- GePdPtSi in P21/m, monoclinic, Pt-site Cu, 12.5% Cu-doped: PBE mean density of states in a window of roughly ±0.4 eV centred on EF 0.299 states/eV per atom
- Cr2N6Ti3Zr in P2/m, monoclinic, N-site C (next to 4 Cr and 2 Ti), 16.7% C-doped: LDA mean density of states in a window of roughly ±0.4 eV centred on EF 0.531 states/eV per atom, spin polarization near EF 16.85 %, total spin moment per cell 3.337 Bohr magnetons, maximum spin magnetic moment on a single atom 1.544 Bohr magnetons
- Cd4Mg2S3Se3 in P-3m1, I substituting for S (next to 6 Mg), 1 in 9: revTPSS mean density of states in a window of roughly ±0.4 eV centred on EF 0.056 states/eV per atom
- CGe3Si4 in P-43m, cubic, Ge-site Bi, sublattice concentration 1/24: PBE+D3(BJ) mean density of states in a window of roughly ±0.4 eV centred on EF 0.115 states/eV per atom
- VCo2NiSi2 in P21/m: r²SCAN mean density of states in a window of roughly ±0.4 eV centred on EF 0.773 states/eV per atom
- tantalum mononitride in P-3m1, trigonal, N-site F, -1.5% biaxial strain in the (0001) plane, 1/18 doping: PBEsol mean density of states in a window of roughly ±0.4 eV centred on EF 0.280 states/eV per atom
- Ga2N2Sc3Ta3 in Amm2, orthorhombic: RPBE mean density of states in a window of roughly ±0.4 eV centred on EF 0.483 states/eV per atom
- MgCuSn in F-43m, neutral Sn vacancy, 24-atom cell: revTPSS mean density of states in a window of roughly ±0.4 eV centred on EF 0.357 states/eV per atom
- Al9NbTi2 in C2/m, monoclinic, neutral Nb-on-Ti antisite defect, calculated in a cell of 36 atoms: PBE mean density of states in a window of roughly ±0.4 eV centred on EF 0.328 states/eV per atom
- PtSnTe4 in Imma, orthorhombic: PBEsol mean density of states in a window of roughly ±0.4 eV centred on EF 0.472 states/eV per atom
- BaEuO6Ti2 in P4/mmm, tetragonal, O-site N (site 1 of 2), 16.7% N-doped: r²SCAN mean density of states in a window of roughly ±0.4 eV centred on EF 0.251 states/eV per atom, spin polarization near EF 83.34 %, total spin moment per cell 6 Bohr magnetons, maximum spin magnetic moment on a single atom 6.052 Bohr magnetons
- Au2PdSn3 in P-3m1: LDA mean density of states in a window of roughly ±0.4 eV centred on EF 0.380 states/eV per atom
- CuRh2Se4 in I41/amd, tetragonal: PBEsol (remark: doubtful) mean density of states in a window of roughly ±0.4 eV centred on EF 0.439 states/eV per atom
- GeHf2SiV2 in P4mm, tetragonal, neutral Si-on-Ge antisite defect, calculated in a cell of 24 atoms: LDA mean density of states in a window of roughly ±0.4 eV centred on EF 0.468 states/eV per atom
- Hf2Se3Te3Zr in P3m1, trigonal, neutral vacancy on the Hf sublattice (site 2 of 2), calculated in a cell of 36 atoms: PBE+D3(BJ) mean density of states in a window of roughly ±0.4 eV centred on EF 0.290 states/eV per atom
- CdGeAs2 in Amm2, Al substituting for Ge (site 2 of 2), 1 in 8: PBE mean density of states in a window of roughly ±0.4 eV centred on EF 0.288 states/eV per atom